With PBEsol+DMFT, we obtain for PtPd2Nb (space group I4/mmm, #139) a largest lasting moment of a d shell in the paramagnet of 0.143 μB, a largest instantaneous moment of a d shell of 1.736 μB and a mass enhancement of the quasiparticles of 1.114.

Calculations on Cu3Pt2 (space group R-3m, #166) (under biaxial strain of -1.2% in the (0001) plane) with r²SCAN yield a lattice constant a of 2.660 Å, a lattice constant c of 32.02 Å, a density of 14.74 g/cm³, a mean distance to the nearest neighbour of 2.592 Å, a shortest distance from Pt to its first shell of neighbours of 2.659 Å and a longest distance from Pt to its first shell of neighbours of 2.672 Å.

With r2SCAN+rVV10, we obtain for CdTi4SnC2 (space group P-6m2) a formation energy of -0.77 eV/atom.

Experiment gives unstrained FeCo (Pm-3m) an ordered moment of 2.9 μB (for Fe, ordered alloy, neutron diffraction and magnetometer). Calculations on B2 FeCo (space group Pm-3m, #221) (under biaxial strain of -2.4% in the (110) plane) with r2SCAN+SOC yield a density of states within about 0.2 eV of the Fermi level of 0.401 states/eV per atom, a largest spin moment on one atom of 2.997 μB and a largest orbital moment on one atom, in size of 0.058 μB.

Calculations on InPd3Mg4 (space group P4/mmm, #123) with r2SCAN+D3(BJ) yield a volume of 16.7 Å³/atom.

With HSE, we obtain for ordered In0.75Ga0.25P0.5Sb0.5 (space group R3m, #160) a shear modulus (Hill average) of 31.02 GPa, a Young's modulus (Hill average) of 78.75 GPa, an elastic constant C11 of 103.2 GPa, an elastic constant C12 of 35.15 GPa, an elastic constant C13 of 30.11 GPa and an elastic constant C33 of 115.1 GPa.

Calculations on BaAuGe3 (space group I4mm) (on the lattice of BaIrGe3) with r²SCAN yield a phonon-limited resistivity at 300 K of 15.5 μΩ cm.

With DD-PBE0, we obtain for Cs4Cu4Te3Se (space group Cm) a calculated band gap of 3.24 eV.